Formula  Space group  System  Functional  Remark  Result
NH3-assisted hydrolysis of the Al–N bond in the AlN cluster model Al(OH)2(H2O)-NHAl(OH)2(H2O) in aqueous solution  -  3 further explicit waters, etchant at 1 mol/L, hydrolysis  ωB97M-V/SMD//B3LYP-D4  this method missed its lab check; includes the metal's uptake of water; the metal may hold too few waters; forms with a further bridge, which can be much lower, were left out  Eel(reactant complex) − Eel(separated reactants) -113.0 kJ mol⁻¹; electronic energy of the transition state relative to the separated reactants (Al-N breaks and H transfer) -50.2 kJ/mol; electronic energy of the exit-channel complex relative to the separated-reactant asymptote -145.1 kJ mol⁻¹
the fifth transition state in the aqueous cleavage of the Si-N bond of Si(NH2)3-N(CH3)SiH3 (a cluster model of SiCN) by HF with H3O⁺  -  3 further explicit waters, etchant at 1 mol/L, its parts already together, associative path; at this point: H transfer  ωB97M-V/SMD//B3LYP-D4  -  Si-N WBO (bond to leaving group) 0.46; IAO charge on the central Si atom 1.76 e; intrinsic atomic orbital (IAO) charge of the departing nitrogen -0.78 e
amorphous SiO2 with a methylated surface, used as a model of SiOCH, having 2.8 Si-CH3 and 1.4 OH per square nanometer  -  reaction Ru(tmm)(CO)3 → Ru(tmm)(CO)2* + CO (Ru(tmm)(CO)3 = tricarbonyl(trimethylenemethane)ruthenium) at a full inhibitor layer of tris(dimethylamino)(methyl)silane (bound by SiMe(NMe2)3 + H* → SiC5H15N2* + C2H7N; 0.7 per nm²), 1.45 nm² cell, gas at 10 Pa  transition-state theory on optB88-vdW//r2SCAN+rVV10  not checked against measurements; one patch of a glass that a learned potential made; the slab may have a lower form; with estimated vibrations  Arrhenius activation energy at 250 °C, relative to the adsorbed state 1.87 eV; log10 of the rate constant from the adsorbed state in s⁻¹ at 250 °C -4.9; log10 of the rate constant of the reverse reaction in s⁻¹ at 250 °C 10.2; Arrhenius activation energy for desorption of the gaseous product at 250 °C 0.31 eV; log10(k_des/s⁻¹) of the gaseous product at 250 °C 11.0; lg of the reactive collision probability at the surface at 250 °C -16.2
bare W(110) slab  -  surface W atom (bonded to H and 10 W; level with the adsorbate-free surface's top heavy atom; one of 3 alike) beside reacted Zr(NMe2)4 (split into C8H23N4Zr (on W) and H (on W)), coverage 0.88 per nm²  PBEsol ΔSCF on r2SCAN+rVV10 geometries  its lab check passed, but had no case like this; other products may be lower  W 4f7/2 core-level binding energy (CLBE, Fermi-level reference, aligned to one measured peak) 31.16 eV; W 4f7/2 chemical shift referenced to the substrate's own W 4f7/2 line -0.23 eV
a 3-layer stack of WSe2 in AbA BcB CaC stacking  -  sites lettered from the bottom, anions in capitals  HSE06-D3(BJ) on r2SCAN+rVV10 geometries  not checked against measurements  potential step (top vacuum minus bottom vacuum) -88.9 mV; vertical 2D polarization (up is positive) -0.787 pC/m
wurtzite AlN alloyed with Mg and Si at 8.33% and 8.33% of the cation sites, respectively  -  (0001) film at 0% biaxial strain, one quasi-random Al40Mg4Si4N48 cell  r2SCAN meta-GGA  the same calculation in r2SCAN+rVV10 missed its lab check  ε∞ (E ⊥ c) 4.20; extraordinary component of the high-frequency dielectric tensor, E ∥ c 4.40
interface model of orthorhombic Hf0.5Zr0.5O2(100) on a-SiO2  -  Zr atom (bonded to 7 O at 1.97 to 2.54 Å; 2.2 Å from the defect's centre; 1.3 Å into the orthorhombic Hf0.5Zr0.5O2 from the interface) at an O vacancy (charge +2; 0.4 Å into the orthorhombic Hf0.5Zr0.5O2 from the interface) in a stack  HSE06 ΔSCF  atoms' shifts narrowly missed their lab check; one small model of the interface; the alloy is an ordered stand-in; atoms move off their sites  XPS binding-energy shift of Zr 3d from the same atom's defect-free value 0.73 eV
Cu2O(100) with 5.6 bridging OH per nm² (a model of copper's native oxide)  -  reaction O-H* + Si(nPr)(OMe)3 → O-Si(nPr)(OMe)2* + MeOH (Si(nPr)(OMe)3 = trimethoxy(propyl)silane), 1.43 nm² cell, gas at 10 Pa  transition-state theory on optB88-vdW//r2SCAN+rVV10  r2SCAN+rVV10 missed its lab check on sticking probabilities  log10 of the net turnover frequency in s⁻¹ at 150 °C, neglecting competing reactions -4.0; log10 of the net turnover frequency in s⁻¹ at 250 °C, neglecting competing reactions -4.2; log10 of the net turnover frequency in s⁻¹ at 350 °C, neglecting competing reactions -4.3; log10 of the net turnover frequency in s⁻¹ at 450 °C, neglecting competing reactions -4.3
otherwise H-covered Si(001)-2×1  -  band of the symmetric Si-H stretch of SiH3 bonded to Ge (one mode per cell) at the reacting site after the step SiH3Cl(g) → SiH3* + Cl* (at neighbouring atoms of two dimers in one row (bare Ge and bare Ge)), 2.4 nm² cell  rev-vdW-DF2  not checked against measurements; the product may have lower forms  out-of-plane IR intensity per cell 19 km/mol
the aqueous cleavage of the Si-Ge bond of SiH3-GeH3 (a cluster model of SiGe) by water  -  3 further explicit waters, in pure water, direct path with no adduct  DLPNO-CCSD(T)/CBS//B3LYP-D4 plus ωB97M-V/SMD solvation  this method missed its lab check; the change with temperature is unreliable; ωB97M-V's barriers for Ge and SiGe are far above those from measured etch rates  log10 of the Eyring rate constant per bond (s⁻¹) in pure water at 80 °C -6.3; log10 of the Eyring rate constant per bond (s⁻¹) in pure water at 160 °C -4.1
Al/Ta co-substituted Pca2₁ HfO2 (Al on 6.25% of cation sites, Ta on 6.25% of cation sites)  -  stress-free, one quasi-random Hf28Al2Ta2O64 cell  r2SCAN meta-GGA  not checked against measurements  ⟨ε∞⟩ 4.69
non-crystalline In-Ga oxide of metal composition In:Ga = 1:2  -  O atom (bonded to 2 In and 1 Ga; 3.00 Å from the defect) at interstitial H (charge -1; as a hydroxyl; nearest metals In at 2.4 Å, In at 2.7 Å, In at 2.7 Å, In at 2.8 Å and In at 3.0 Å)  LAK on r2SCAN geometries  such values missed their lab check; a learned potential made the glass; it may ionize in a larger cell; metals trap two of the electrons, and in HSE06 such forms are almost never as stable as charge +1; includes a lasting rearrangement of the glass  C_Q(¹⁷O) 4.62 MHz
Ag substituting for Ru at the Σ3 (112)[1-10] symmetric tilt grain boundary in CsCl-type RuAl  -  one solute atom per 0.87 nm²  RPBE  not checked against measurements  E_seg at the most stable segregation site, relative to a substitutional site in bulk RuAl (negative if bound) -0.08 eV
thermal ALD of RhSi on Si-terminated MnP-type RhSi(011) (axes b < a < c) from RhH(PF3)4, then SiH2I2  -  doses: 10 Pa for 2 s then 100 Pa for 10 s, with 5 s purges  a mean-field microkinetic model on optB88-vdW//rev-vdW-DF2 (worse than guessing on published processes)  this model missed its lab check; growth from the precursor alone may be false; no growth of RhSi; that may be false, as this functional puts deposition too far uphill; not yet steady  net Rh growth per cycle at 200 °C 0.044 atoms/nm²; net Si growth per cycle at 200 °C 0.059 atoms/nm²
monoclinic HfO2  P21/c  vacancy of Hf, net spin 1 μB at charge -3 and 0 μB at charge -4  DD-r2SCAN  one charge is never the lowest (negative U); such values missed their lab check  vertical luminescence energy for conduction-band electron capture, initial defect charge -3 2.47 eV; vertical excitation energy from the defect level to the CBM, initial charge state -4 5.59 eV
parallel bilayer of SnSe2 on ZrSe2 midway between AbC AbC and AbC BcA stacking  -  sites lettered from the bottom, anions in capitals, strained to a common lattice  rev-vdW-DF2  not checked against measurements  potential step (top vacuum minus bottom vacuum) -24.3 mV
baddeleyite (ZrO2)  -  (Al(Zr) + H(i)) complex, charge 0, C1 symmetry  PBEsol at r2SCAN's lattice  -  H-O bond distance at the defect in the 72-site cell with one k-point 0.986 Å; d(H···O) to the closest acceptor faced by the defect H (72-site supercell, 1 k-point) 2.097 Å; ⟨d(Al–O)⟩ (defect Al, 3 neighbors, 72-site cell, 1 k-point) 1.919 Å
F_O in amorphous In-Ga-Zn-O (In:Ga:Zn = 4:1:1)  -  Fermi level at the conduction band minimum, against ½F2 and ½O2  HSE06 (relaxed in HSE06)  a learned potential made the glass; not checked against measurements; some sites trap no further electrons  standard deviation of the site-dependent formation energy for the charge state q = +1 0.29 eV
(0001) surface of β-Si3N4 bearing 6.0 NH2 and 6.0 NH per square nanometer  -  band of the antisymmetric Mo-F stretch of F bonded to Mo (mixed with the wag of NH2 bonded to Si; motion of the slab's own bonds; 5 modes per cell) at the reacting site before the step N-MoF5* + N2H4 → N-MoF4(NHNH2)* + HF (earlier: MoF6 binds at N-H and loses F as HF; one surface proton had also moved), 1.5 nm² cell  DFT (PBEsol)  not checked against measurements; less sure, as it couples to atoms that were held; rough, from few k-points  in-plane IR intensity per cell (x + y) 770 km/mol
amorphous InGaZnO4 of low density (5.24 g/cm³)  -  O atom (bonded to 2 In, 1 Ga and 1 Zn; to 2 In and 1 Ga without the defect; 3.99 Å from the defect) at interstitial H (charge +1; as a hydroxyl; nearest metals Zn at 2.4 Å, In at 2.5 Å, In at 2.7 Å, In at 2.7 Å and Zn at 3.6 Å)  r2SCAN meta-GGA  such values missed their lab check; a learned potential made the glass  C_Q(¹⁷O) -3.28 MHz; electric field gradient asymmetry parameter 0.46
a-Ta2O5 with a surface OH coverage of 4.7 per nm²  -  acetylacetone (enol) adsorbed, 1.27 nm² cell, gas at 10 Pa  transition-state theory on optB88-vdW//r2SCAN+rVV10  not checked against measurements; one patch of a glass that a learned potential made; the slab has a lower form  log10 θeq of the intact molecule at 250 °C, neglecting reactions -1.6
polar orthorhombic (Pca21) HfO2 with Mg on 6.25% of the cation sites and Ta on 12.5% of the cation sites  -  stress-free, one quasi-random Hf26Ta4Mg2O64 cell, single domain, axis 1 the long one and 3 along the polarization as counted from fluorite  DFT-LDA  not checked against measurements  e33 -1.51 C/m2; e31 -1.56 C/m2; e32 -1.43 C/m2; e15 -0.18 C/m2; e24 0.69 C/m2
Ca–Cd pair (neutral atoms, isolated)  -  lowest electronic state found, relative to the separate atoms  scalar-relativistic r2SCAN  not checked against measurements  interatomic potential at 3.25 Å -0.086 eV
Cl on O's site in a stack of amorphous Al2O3 between Mo(110) electrodes  -  1.8 Å from the electrode's outer plane at interface 1, at a site bonded to 1 Al + 3 Mo, 8.9×10¹³ per cm²  HSE06 hybrid DFT  one site in one model; includes another atom's leaving its site; includes a wider rearrangement of the stack; only its sign was checked against measurements  change in electron barrier height, ΔΦB,n (positive = higher EWF) -0.65 eV